Calculated properties

Compound  Space group  Method  Calculated band gap [eV]
lanthanum thorium nitride La<sub>3</sub>ThN<sub>4</sub>  Cmmm, orthorhombic  DFT-r2SCAN  0.0
Ca-Ag compound CaAg<sub>12</sub>  I4/mmm, tetragonal  DFT-r2SCAN  0.0